DFT results

Within mBJ, Al2SrTe4 [P4/nbm] (-3% biaxial strain in the (110) plane) is found to have a calculated minimum direct energy gap of 1.817 eV.
Within HSE, ordered Sn0.25Si0.75O2 [Immm] (on the lattice of SnGe3O8) is found to have a calculated minimum direct energy gap of 3.911 eV.
Within HSE, PSr [Immm] is found to have a calculated minimum direct energy gap of 1.102 eV.
Within HSE, silicon carbide (SiC) [P-6m2] (-2% uniaxial strain along [0001]) is found to have a calculated minimum direct energy gap of 2.764 eV. When unstrained SiC (3C, F-43m) is measured, the smallest direct gap is 6.0 eV (298 K).
Within HSE, AlGa3P3Sb [R3m] (on the lattice of Ga3AlAs3Sb) is found to have a calculated minimum direct energy gap of 0.445 eV.
BrCaO6Rh [P312] (on the lattice of CaRhO6I) was studied in HSE, where its calculated minimum direct energy gap equals 1.868 eV.
Within r²SCAN, BBiS4Sr [C2/m] (+2.4% biaxial strain in the (100) plane, other dimensions held) is found to have a calculated minimum direct energy gap of 2.313 eV.
CdHgSe4Zn2 [P-42m] (on the lattice of CdHgZn2S4) was studied in HSE, where its calculated minimum direct energy gap equals 1.675 eV.